Calculated properties

Calculations on the (010) surface of In2AlPSb2 (Cm) (6.6 Å film) with HSE yield a calculated bandgap energy of 0.9 eV.
With r²SCAN, we obtain for Sb substituting for Si in beta-tin Si (I41/amd) (1 in 48) a density of states N(E) averaged over approximately E$_{F}$ ± 0.4 eV of 0.355 states/eV per atom.
Calculations on the $\mathrm{Zr_{Hf}}^{0}$ defect in hexagonal Nb$_{2}$Zr$_{3}$HfN$_{6}$ (P-6m2) (48-atom cell, chemical potentials of the pure elements) with GGA-PBEsol yield a formation enthalpy of 0.0 eV.
Calculations on the rhombohedral ordered AgBr$_{0.5}$I$_{0.5}$ (11-20) surface (R3m) (4.5 Å thick layer) with GGA-PBEsol yield a surface formation energy of 0.1 J m⁻².